According to transition-state theory on rev-vdW-DF2//r2SCAN+rVV10, the reaction O-H* + Mo(MeCp)(CO)2(NO) → O-Mo(CO)2(NO)* + MeCpH (Mo(MeCp)(CO)2(NO) = dicarbonyl(methylcyclopentadienyl)(nitrosyl)molybdenum) at a full inhibitor layer of acetic acid (bound by AcOH + OH* → C2H3O2* + H2O; 3.4 per nm²) on amorphous SiO2 with 4.1 OH per nm² (1.45 nm² cell, gas at 10 Pa) (remark: not checked against measurements; one patch of a glass that a learned potential made; the slab has a lower form; with estimated vibrations) has a log10 of the rate constant of the reaction from the adsorbed state in s⁻¹ (250 °C) of -11.4. According to transition-state theory on rev-vdW-DF2//r2SCAN+rVV10, the reaction Ru(EtCp)* + H2 → RuH* + EtCpH on AlN(0001), with NH2 on three in four of the top Al atoms and NH3 on the rest, carrying the product of N-H* + Ru(EtCp)(NC4H4) → N-Ru(EtCp)* + pyrrole (1.00 nm² surface unit cell, gas-phase pressure of 10 Pa) (remark: not checked against measurements; a higher saddle may lie on the way; the polar slab has an unscreened field; the precursor's own reaction is doubtful; with estimated vibrations) has a log10 of the rate constant of the reaction from the adsorbed state in s⁻¹ (250 °C) of -1.2. At the transition-state theory on optB88-vdW//r2SCAN+rVV10 level, the reaction [C4H7O]* + Hf(NMe2)4 → NMe2* + [C4H7O]Hf(NMe2)3* (Hf(NMe2)4 = tetrakis(dimethylamido)hafnium) at a full inhibitor layer of butanal (bound by butanal → C4H7O* + ½ H2; 5.4 per nm²), less one molecule per cell, on clean Pt(111) (1.67 nm² surface unit cell, gas-phase pressure of 10 Pa) (remark: not checked against measurements; from a constrained structure, not a true saddle; the reference layer relaxed to a lower form; with estimated vibrations) shows a log10 of the rate constant of the reaction from the adsorbed state in s⁻¹ (250 °C) of -6.3. According to transition-state theory on optB88-vdW//r2SCAN+rVV10, the reaction RuCpEt(CO)2 → Ru(C5H5)Et(CO)* + CO* (RuCpEt(CO)2 = dicarbonyl(cyclopentadienyl)(ethyl)ruthenium) on clean Co(0001) (0.84 nm² surface unit cell, gas-phase pressure of 10 Pa) (remark: r2SCAN+rVV10 missed its lab check on sticking probabilities) has a log10 of the rate constant of the reaction from the adsorbed state in s⁻¹ (250 °C) of 12.2. At the transition-state theory on ωB97M-V//r2SCAN+rVV10 level, the reaction Mo(CO)6 → Mo(CO)5* + CO at a full inhibitor layer of octylphosphonic acid (bound by OctPO3H2 → OctPO3H2*; 4.5 per nm²), less one molecule per cell, on amorphous Al2O3 with 7.2 OH per nm² (1.11 nm² cell, gas at 10 Pa) (remark: not checked against measurements; a higher saddle may lie on the way; an unconfirmed saddle; one patch of a glass that a learned potential made; the reference layer relaxed to a lower form; the slab has a lower form; with estimated vibrations) shows a log10 of the rate constant of the reaction from the adsorbed state in s⁻¹ (250 °C) of -8.8. At the transition-state theory on rev-vdW-DF2//r2SCAN+rVV10 level, the reaction MoO2Cl2 → MoO2Cl2* (in which the surface's Ge-Ge bond parts) on 2×1-reconstructed Ge(100) with both atoms of each dimer terminated by one H apiece (1.28 nm² surface unit cell, gas-phase pressure of 10 Pa) (remark: this method missed its lab check on sticking probabilities; its electronic state is in doubt; with estimated vibrations) shows a log10 of the rate constant of the reaction from the adsorbed state in s⁻¹ (250 °C) of 0.1. At the transition-state theory on optB88-vdW//r2SCAN+rVV10 level, the reaction HfCl4 → HfCl3* + Cl* at a full inhibitor layer of 1,2-ethanedithiol (bound by ethanedithiol + OH* → C2H5S2* + H2O; 3.3 per nm²) on a-HfO2 (6.7 OH/nm²) (1.19 nm² surface unit cell, gas-phase pressure of 10 Pa) (remark: not checked against measurements; one patch of a glass that a learned potential made; with estimated vibrations) shows a log10 of the rate constant of the reaction from the adsorbed state in s⁻¹ (250 °C) of 2.1. According to transition-state theory on rev-vdW-DF2//r2SCAN+rVV10, the reaction [C6H8]H* + RuO4 → [C6H8]ORuO2(OH)* at a full inhibitor layer of 1-hexyne (bound by BuCCH → C6H9* + ½ H2; 6.1 per nm²) on clean Cu(111) (1.48 nm² surface unit cell, gas-phase pressure of 10 Pa) (remark: not checked against measurements; an unconfirmed saddle; each molecule is taken to wait as the bound ion; the adsorbed precursor is ionized, so this holds only at about one per cell; with estimated vibrations) has a log10 of the rate constant of the reaction from the adsorbed state in s⁻¹ (250 °C) of 0.2. At the transition-state theory on rev-vdW-DF2//r2SCAN+rVV10 level, the reaction Ru(tmm)(CO)3 → Ru(tmm)(CO)2* + CO* (Ru(tmm)(CO)3 = tricarbonyl(trimethylenemethane)ruthenium) at a full inhibitor layer of butanethiol (bound by BuSH → C4H9S* + ½ H2; 6.1 per nm²) on bare W(110) (1.48 nm² cell, gas at 10 Pa) (remark: not checked against measurements; from a constrained structure, not a true saddle; the inhibitors move aside, over an unknown barrier; the top may be a constrained point on the way into the layer; with estimated vibrations) shows a log10 of the rate constant of the reaction from the adsorbed state in s⁻¹ (250 °C) of -46.8. At the transition-state theory on rev-vdW-DF2//r2SCAN+rVV10 level, the reaction MoCl5 → MoCl4* + Cl* at a full inhibitor layer of aniline (bound by aniline → C6H6N* + ½ H2; 3.3 per nm²) on bare Ru(10-10) (0.92 nm² cell, gas at 10 Pa) (remark: not checked against measurements; each molecule is taken to wait as the bound ion; its electronic state is in doubt; r2SCAN+rVV10's magnetism here may be an artefact; the adsorbed precursor is ionized, so this holds only at about one per cell; the inhibitors move aside, over an unknown barrier; with estimated vibrations) shows a log10 of the rate constant of the reaction from the adsorbed state in s⁻¹ (400 °C) of 3.2. According to transition-state theory on HSE06-D3(BJ)//r2SCAN+rVV10, the reaction N-[C6H12BO2]* + Ru(EtCp)2 → N-Ru(EtCp)* + [C6H12BO2]EtCp (Ru(EtCp)2 = bis(ethylcyclopentadienyl)ruthenium) at a full inhibitor layer of pinacolborane (bound by HBpin + H* → BC6H12O2* + H2; 1.7 per nm²), less one molecule per cell, on amorphous Si3N4 surface with 4.3 NH2 nm⁻² and 4.3 NH nm⁻² (1.16 nm² surface unit cell, gas-phase pressure of 10 Pa) (remark: not checked against measurements; from a constrained structure, not a true saddle; its edge-sharing tetrahedra may be unusually reactive; one patch of a glass that a learned potential made; the slab has a lower form; with estimated vibrations) has a log10 of the rate constant of the reaction from the adsorbed state in s⁻¹ (250 °C) of -49.0. According to transition-state theory on HSE06-D3(BJ)//r2SCAN+rVV10, the reaction O-H* + Ru(EtCp)2 → O-Ru(EtCp)* + EtCpH (Ru(EtCp)2 = bis(ethylcyclopentadienyl)ruthenium) at a full inhibitor layer of bis(dimethylamino)dimethylsilane (bound by SiMe2(NMe2)2 + H* → SiC4H12N* + C2H7N; 2.0 per nm²), less one molecule per cell, on OH-terminated a-MoO3 (4.1 OH/nm²) as a model for molybdenum native oxide (1.46 nm² surface unit cell, gas-phase pressure of 10 Pa) (remark: not checked against measurements; from a constrained structure, not a true saddle; one patch of a glass that a learned potential made; the adsorbed precursor is ionized, so this holds only at about one per cell; with estimated vibrations) has a log10 of the rate constant of the reaction from the adsorbed state in s⁻¹ (250 °C) of -9.8. According to transition-state theory on rev-vdW-DF2//r2SCAN+rVV10, the reaction [C12H28NSi]* + MoCl5 → Cl* + [C12H28NSi]MoCl4* at a full inhibitor layer of (dimethylamino)dimethyl(octyl)silane (bound by SiMe2(nOct)(NMe2) → SiC12H28N* + ½ H2; 2.6 per nm²) on clean Mo(110) (1.54 nm² surface unit cell, gas-phase pressure of 10 Pa) (remark: not checked against measurements; each molecule is taken to wait as the bound ion; from a constrained structure, not a true saddle; the adsorbed precursor is ionized, so this holds only at about one per cell; the top may be a constrained point on the way into the layer; with estimated vibrations) has a log10 of the rate constant of the reaction from the adsorbed state in s⁻¹ (400 °C) of -1.4. At the transition-state theory on HSE06-D3(BJ)//r2SCAN+rVV10 level, the reaction Si3H8 → SiH2(SiH3)* + SiH3* (opening one of the surface's Si-Si bonds) on H-terminated Si(110) (one H per top-layer Si atom) (1.25 nm² surface unit cell, gas-phase pressure of 10 Pa) (remark: r2SCAN+rVV10 missed its lab check on sticking probabilities; with estimated vibrations) shows a log10 of the rate constant of the reaction from the adsorbed state in s⁻¹ (250 °C) of -17.6. According to transition-state theory on rev-vdW-DF2//r2SCAN+rVV10, the reaction [C2H6N]* + Mo(cht)(CO)3 → [C2H6N]Mo(cht)(CO)2* + CO (Mo(cht)(CO)3 = tricarbonyl(cycloheptatriene)molybdenum) at a full inhibitor layer of bis(dimethylamino)dimethylsilane (bound by SiMe2(NMe2)2 → SiC4H12N* + C2H6N*; 1.1 per nm²), less one molecule per cell, on bare (100) face of TiN (1.78 nm² surface unit cell, gas-phase pressure of 10 Pa) (remark: not checked against measurements; a spectator ligand has slipped on or left its metal; an unconfirmed saddle; other bonds change too; with estimated vibrations) has a log10 of the rate constant of the reaction from the adsorbed state in s⁻¹ (250 °C) of -12.7. At the transition-state theory on HSE06-D3(BJ)//r2SCAN+rVV10 level, the reaction Si-H* + MoO2Cl2 → Si-Cl* + MoHO2Cl on Si0.5Ge0.5(100)-(2×1), with one H on each dimer atom (1.22 nm² cell, gas at 10 Pa) (remark: r2SCAN+rVV10 missed its lab check on sticking probabilities; one random arrangement of the alloy; with estimated vibrations) shows a log10 of the rate constant of the reaction from the adsorbed state in s⁻¹ (250 °C) of 3.6.